DFT results

Calculations on monoclinic InKO6Si2 (C2/c, no. 15) with HSE06 yield a theoretical band gap of 5.5 eV.
Calculations on PbCd3TeSSe2 (Cm) with DD-r2SCANH+SOC yield a theoretical band gap of 2.1 eV.
With PBEsol+D3(BJ), we obtain for Ge3Si2C (I-4m2) (+1% biaxial strain in the (001) plane) a theoretical band gap of 0.0 eV.
With HISS+SOC, we obtain for trigonal strontium nitride hydride (P-3m1, no. 164) a theoretical band gap of 3.0 eV.